Calculated properties

bare, unpassivated (-111) surface of the monoclinic polymorph of ZrO2, surface Zr atom (bonded to 6 O, and to As of the adsorbate; 1.1 Å below the adsorbate-free surface's top heavy atom) beside intact adsorbed AsH3, coverage 0.75 × 10¹⁴ cm⁻² by PBEsol ΔSCF on r2SCAN+rVV10 geometries (remark: its lab check passed, but had no case like this; its calibration, in a metal, may not carry over; less sure for a transition metal in a compound) -> core-level Zr 3d5/2 binding energy (from the vacuum level of the adsorbate-free surface, calibrated to one measured line) 186.53 eV
α-cristobalite SiO2(101) slab with single (Q3) silanols at a coverage of 4.9 nm⁻², Zr atom (in a molecule with no bond to the surface; bonded to 4 N) of intact adsorbed Zr(NMe2)4, coverage 0.61 × 10¹⁴ cm⁻² by r2SCAN ΔSCF on r2SCAN+rVV10 geometries (remark: its lab check passed, but had no case like this; its calibration, in a metal, may not carry over; at best metastable, as a reacted form is lower; less sure for a transition metal in a compound) -> core-level Zr 3d5/2 binding energy (from the vacuum level of the adsorbate-free surface, calibrated to one measured line) 186.02 eV
bare monoclinic HfO2(-111), Zr atom (in Cl3Zr; bonded to 3 Cl, and to 2 O of the surface) of the adsorbed product of the step ZrCl4 → ZrCl3* + Cl*, coverage 0.76 per nm² by HSE06 ΔSCF on r2SCAN+rVV10 geometries (remark: its lab check passed, but had no case like this; its calibration, in a metal, may not carry over; the product may have lower forms; less sure for a transition metal in a compound) -> core-level Zr 3d5/2 binding energy (from the vacuum level of the adsorbate-free surface, calibrated to one measured line) 187.65 eV
hydroxylated anatase TiO2(001), with 4.7 terminal OH per nm², Zr atom (bonded to 4 Cl, and to 3 O of the surface) of intact adsorbed ZrCl4, coverage 0.78 per nm² by r2SCAN ΔSCF on r2SCAN+rVV10 geometries (remark: its lab check passed, but had no case like this; the real surface's full reconstruction is left out; its calibration, in a metal, may not carry over; less sure for a transition metal in a compound) -> core-level Zr 3d5/2 binding energy (from the vacuum level of the adsorbate-free surface, calibrated to one measured line) 187.86 eV